* SrAg2InGe (space group Imm2): r²SCAN density ρ 6.978 g/cm³, average distance from each atom to its closest neighbor 2.796 Å, a-axis lattice constant 4.343 Å, b-axis length 4.549 Å, lattice constant c 11.82 Å, average In-site bond length (4 nearest neighbors) 2.780 Å
* rhombohedral intermetallic Nb$_2$Ni$_3$Co (space group No. 166): GGA-PBEsol density ρ 9.349 g/cm³, average distance from each atom to its closest neighbor 2.494 Å, a-axis lattice constant 4.712 Å, lattice constant c 11.66 Å, average Ni-site bond length (6 nearest neighbors) 2.362 Å
* monoclinic TaNb$_5$C$_3$ (tantalum niobium carbide) (space group No. 8): r²SCAN density ρ 8.980 g/cm³, average distance from each atom to its closest neighbor 2.182 Å, a-axis lattice constant 5.427 Å, b-axis length 9.398 Å, lattice constant c 4.941 Å, ∠(a, c) of the conventional cell 90.22 deg
* monoclinic In$_3$GaSb$_2$As$_2$ (space group No. 8): r²SCAN density ρ 5.562 g/cm³, average distance from each atom to its closest neighbor 2.619 Å, a-axis lattice constant 14.56 Å, b-axis length 4.397 Å, lattice constant c 7.652 Å, ∠(a, c) of the conventional cell 100.1 deg
* orthorhombic Ba$_2$CdF$_6$ (barium cadmium fluoride) (space group No. 71): r²SCAN density ρ 5.331 g/cm³, average distance from each atom to its closest neighbor 2.435 Å, a-axis lattice constant 4.219 Å, b-axis length 5.966 Å, lattice constant c 12.40 Å, average Cd-site bond length (8 nearest neighbors) 2.414 Å
* Sc8Zr2ZnHg (space group I4/mmm): r²SCAN density ρ 4.848 g/cm³, average distance from each atom to its closest neighbor 3.079 Å, a-axis lattice constant 4.591 Å, lattice constant c 26.26 Å, average distance between Zn and its 8 nearest neighbours 2.960 Å, average distance between Hg and its 8 nearest neighbours 2.960 Å
* orthorhombic LaYTe$_2$N$_6$ (space group No. 38): r²SCAN density ρ 6.151 g/cm³, average distance from each atom to its closest neighbor 2.040 Å, a-axis lattice constant 6.314 Å, b-axis length 3.458 Å, lattice constant c 14.02 Å, average Te-site bond length (4 nearest neighbors) 1.975 Å
* MoWO4Cl4 (space group Pm): r2SCAN+rVV10 density ρ 3.407 g/cm³, average distance from each atom to its closest neighbor 1.960 Å, a-axis lattice constant 3.888 Å, b-axis length 7.936 Å, lattice constant c 7.672 Å, ∠(a, c) of the conventional cell 90.07 deg
* MgGeP2O8 (space group C2/m): HSE06 density ρ 3.763 g/cm³, average distance from each atom to its closest neighbor 1.583 Å, a-axis lattice constant 7.702 Å, b-axis length 5.124 Å, lattice constant c 6.418 Å, ∠(a, c) of the conventional cell 91.53 deg
* orthorhombic InB$_3$PSb$_3$ (space group No. 25): r²SCAN density ρ 5.456 g/cm³, average distance from each atom to its closest neighbor 2.288 Å, a-axis lattice constant 3.407 Å, b-axis length 3.467 Å, lattice constant c 14.01 Å, average B-site bond length (4 nearest neighbors) 2.160 Å
* cubic Pb$_2$MnTeO$_6$ (space group No. 225): HSE06 (remark: not the ground state) density ρ 8.683 g/cm³, average distance from each atom to its closest neighbor 2.126 Å, a-axis lattice constant 8.093 Å, average Pb-site bond length (12 nearest neighbors) 2.863 Å [experimental value: density = 8.643 g/cm³ (cubic, single crystal, X-ray density)]
* Ti3Te2 (space group I4/mmm): r2SCAN+D3(BJ) density ρ 6.151 g/cm³, average distance from each atom to its closest neighbor 2.800 Å, a-axis lattice constant 3.501 Å, lattice constant c 17.57 Å, first-shell ⟨d⟩ at the Ti site 3.021 Å
* orthorhombic Mg$_5$CdO$_6$ (magnesium cadmium oxide) (space group No. 38): r²SCAN density ρ 3.871 g/cm³, average distance from each atom to its closest neighbor 2.015 Å, a-axis lattice constant 4.314 Å, b-axis length 3.523 Å, lattice constant c 18.63 Å, average Cd-site bond length (5 nearest neighbors) 2.191 Å
* ZrMoSi (space group Pnma): r²SCAN density ρ 7.061 g/cm³, average distance from each atom to its closest neighbor 2.600 Å, a-axis lattice constant 6.980 Å, b-axis length 3.530 Å, lattice constant c 8.218 Å, average Mo-site bond length (4 nearest neighbors) 2.593 Å
* Co2RhAl3 (space group Cmmm): r²SCAN density ρ 6.976 g/cm³, average distance from each atom to its closest neighbor 2.456 Å, a-axis lattice constant 4.074 Å, b-axis length 12.20 Å, lattice constant c 2.891 Å, average Co-site bond length (8 nearest neighbors) 2.483 Å
* rhombohedral Mg$_2$ScWS$_6$ (magnesium scandium tungsten sulfide) (space group No. 146): r²SCAN density ρ 3.948 g/cm³, average distance from each atom to its closest neighbor 2.440 Å, a-axis lattice constant 6.331 Å, lattice constant c 17.08 Å, average distance between S and its 4 nearest neighbours 2.537 Å
* tetragonal intermetallic Sc$_5$Co$_4$Pd (space group No. 123): r²SCAN density ρ 6.089 g/cm³, lattice constant c 16.23 Å, average Pd-site bond length (8 nearest neighbors) 2.854 Å
* BaGeO3 (space group P212121): GGA-PBEsol density ρ 5.120 g/cm³, average distance from each atom to its closest neighbor 1.924 Å, a-axis lattice constant 4.566 Å, b-axis length 5.702 Å, lattice constant c 12.85 Å, average distance between Ge and its 4 nearest neighbours 1.775 Å [experimental value: BaGeO3 (hexagonal): density = 4.73 g/cm³]
* LiInS2 (space group P-3m1): HSE06 density ρ 4.112 g/cm³, average distance from each atom to its closest neighbor 2.642 Å, a-axis lattice constant 3.722 Å, lattice constant c 6.257 Å, average In-site bond length (6 nearest neighbors) 2.625 Å [experimental value: LiInS2 (orthorhombic, Pna21): density = 3.54 g/cm³]
* orthorhombic BaCd$_3$O$_4$ (barium cadmium oxide) (space group No. 65): r²SCAN density ρ 6.243 g/cm³, average distance from each atom to its closest neighbor 2.286 Å, a-axis lattice constant 6.220 Å, b-axis length 12.44 Å, lattice constant c 3.703 Å, average distance between Cd and its 4 nearest neighbours 2.212 Å
* VSe (space group P-6m2): r²SCAN density ρ 6.996 g/cm³, average distance from each atom to its closest neighbor 2.508 Å, a-axis lattice constant 3.311 Å, lattice constant c 3.247 Å, average V-site bond length (6 nearest neighbors) 2.508 Å
* tetragonal BeZnS$_2$ (beryllium zinc sulfide) (space group No. 115): r²SCAN density ρ 3.402 g/cm³, average distance from each atom to its closest neighbor 2.185 Å, average distance between Zn and its 4 nearest neighbours 2.307 Å, average distance between Be and its 4 nearest neighbours 2.144 Å
* monoclinic Na$_3$LiSr$_2$O$_4$ (sodium lithium strontium oxide) (space group No. 8): GGA-PBEsol density ρ 3.617 g/cm³, average distance from each atom to its closest neighbor 2.246 Å, a-axis lattice constant 14.05 Å, b-axis length 3.637 Å, lattice constant c 6.325 Å, ∠(a, c) of the conventional cell 116.5 deg
* rhombohedral B$_4$AlPSb$_4$ (space group No. 160): r²SCAN density ρ 5.243 g/cm³, average distance from each atom to its closest neighbor 2.228 Å, a-axis lattice constant 3.703 Å, lattice constant c 47.05 Å, average B-site bond length (4 nearest neighbors) 2.242 Å
* hexagonal HfNbCGa (space group No. 186): r²SCAN density ρ 9.639 g/cm³, average distance from each atom to its closest neighbor 2.374 Å, a-axis lattice constant 3.188 Å, lattice constant c 13.82 Å, average Ga-site bond length (12 nearest neighbors) 3.030 Å
* NbRe4 (space group I4/mmm): r²SCAN density ρ 18.11 g/cm³, average distance from each atom to its closest neighbor 2.705 Å, a-axis lattice constant 3.121 Å, lattice constant c 15.78 Å, average Re-site bond length (8 nearest neighbors) 2.710 Å
* trigonal RbSi (rubidium silicide) (space group No. 156): r2SCAN+D3(BJ) density ρ 2.602 g/cm³, average distance from each atom to its closest neighbor 2.919 Å, a-axis lattice constant 3.986 Å, lattice constant c 10.54 Å, first-shell ⟨d⟩ at the Rb site 3.499 Å
* orthorhombic Mg$_3$La$_3$Sc$_3$CdIn$_2$ (space group No. 44): r²SCAN density ρ 5.012 g/cm³, average distance from each atom to its closest neighbor 3.250 Å, a-axis lattice constant 5.323 Å, b-axis length 15.97 Å, lattice constant c 7.534 Å, average distance between In and its 8 nearest neighbours 3.263 Å
* orthorhombic Hf$_2$PdSi$_2$ (hafnium palladium silicide) (space group No. 71): r²SCAN density ρ 10.47 g/cm³, average distance from each atom to its closest neighbor 2.534 Å, a-axis lattice constant 3.792 Å, b-axis length 5.371 Å, lattice constant c 8.090 Å, average Hf-site bond length (15 nearest neighbors) 3.064 Å
* monoclinic TiSi$_3$O$_8$ (space group No. 10): r²SCAN density ρ 4.272 g/cm³, average distance from each atom to its closest neighbor 1.795 Å, a-axis lattice constant 4.285 Å, b-axis length 2.728 Å, lattice constant c 8.649 Å, ∠(a, c) of the conventional cell 90.11 deg
* hexagonal intermetallic Pd$_2$AgZn$_6$ (space group No. 189): r²SCAN density ρ 9.013 g/cm³, average distance from each atom to its closest neighbor 2.630 Å, a-axis lattice constant 7.419 Å, lattice constant c 2.756 Å, average Ag-site bond length (11 nearest neighbors) 2.712 Å
* tetragonal ScZr$_3$Ge$_2$ (scandium zirconium germanide) (space group No. 115): r²SCAN density ρ 6.392 g/cm³, average distance from each atom to its closest neighbor 2.807 Å, a-axis lattice constant 3.978 Å, lattice constant c 7.614 Å, average Ge-site bond length (9 nearest neighbors) 2.875 Å